Simulation summary

* the gas-phase dissociative electron attachment e⁻ + TaF5(NH3) → TaF4(NH3) + F⁻: r²SCAN-D4//ωB97X-D3(BJ) (remark: not checked against measurements) thermochemical onset at 0 K 3.14 eV
* one Br atom on free-standing monolayer h-BN with a divacancy, landing-site geometry: RPBE-D3(0) on r²SCAN+rVV10 geometries (remark: bonds of the sheet break open) M_tot (spin) 1 Bohr magnetons
* the second intermediate in the aqueous cleavage of the Si-Ge bond of Si(GeH3)(OH)2-GeH3 (a cluster model of SiGe) by F⁻ with NH4⁺, 3 further explicit waters, etchant at 1 mol/L, its parts already together, associative path; at this point: with the bond broken and a new group on the center: ωB97M-V/SMD//B3LYP-D4 charge of the central Si in Knizia's intrinsic atomic orbital scheme 1.60 e, IAO charge on the leaving Ge -0.38 e, Wiberg bond index (WBI) for the new Si-F bond 0.60
* gaseous Ga(AsH3), name: (arsine)gallium: ωB97M-V//ωB97X-D3(BJ) ΔE_relax (cation, neutral geometry → cation geometry) -0.12 eV, energy of the optimised anion relative to the vertically formed anion -0.09 eV
* isolated system of one neutral zinc atom and one neutral platinum atom, most stable electronic state found: scalar-relativistic r²SCAN highest occupied molecular orbital energy at a separation of 1.4 Å -4.64 eV, highest occupied molecular orbital energy at a separation of 1.5 Å -4.74 eV, highest occupied molecular orbital energy at a separation of 1.6 Å -4.87 eV, highest occupied molecular orbital energy at a separation of 1.8 Å -4.85 eV, highest occupied molecular orbital energy at a separation of 2 Å -4.59 eV, highest occupied molecular orbital energy at a separation of 2.2 Å -4.63 eV
* amorphous In-Ga-Zn oxide (In:Ga:Zn = 3:1:1), Zn atom (bonded to 5 O; 3.35 Å from the defect) at an O vacancy (charge +2; the missing O was bonded to 2 In and 2 Zn; nearest metals In at 2.0 Å, Zn at 2.3 Å, Zn at 2.3 Å, In at 3.0 Å and Zn at 3.4 Å): LAK on r²SCAN geometries (remark: such values missed their lab check; a learned potential made the glass; includes a lasting rearrangement of the glass) C_Q (e²qQ/h) of ⁶⁷Zn -15.1 MHz
* gaseous GeH3(NHtBu), name: (tert-butylamino)germane: PBE0-D3(BJ)//ωB97X-D3(BJ) (remark: not checked against measurements) vertical ionisation energy (VIE) 8.37 eV, ionization energy (adiabatic) 7.82 eV
* bare Pt(111) slab, inhibitor layer of trimethoxy(propyl)silane (bound by Si(nPr)(OMe)3 → SiC6H15O3* + ½ H2), simulation cell cross-section 1.67 nm²: optB88-vdW//r²SCAN+rVV10 (remark: r2SCAN+rVV10 missed its lab check on layers' densities and losses) number of molecules per unit area at saturation (until sites run out or further molecules gain over 0.5 eV less than the first) 1.8 molecules per nm²